DFT results

r²SCAN+rVV10 with HSE06 band edges run on VB(010) on top of Te2SO7(010) (remark: this method failed a lab check: a barrier's change between two metals on one substrate) finished: ΦBn = 1.05 eV, ΦBp = 3.78 eV